When F<sub>O</sub>-Zr<sub>Al</sub> in sapphire (alumina) (spin-1/2 center with charge -1 and roughly C1 symmetry) is calculated with DD-PBE0 on HSE06 geometries, the spin population summed over all Al atoms is 0.14 electrons, the spin population summed over all F atoms is 0.06 electrons, the spin population summed over all O atoms is 0.20 electrons and the spin population summed over all Zr atoms is 0.60 electrons.
When a Sb<sub>N</sub> center in wurtzite aluminum nitride (P6<sub>3</sub>mc) (q = +1, S = 1/2, approximately C_3v symmetry) is calculated with HSE06, the spin population summed over all Al atoms is 0.19 electrons, the spin population summed over all N atoms is 0.37 electrons and the spin population summed over all Sb atoms is 0.45 electrons.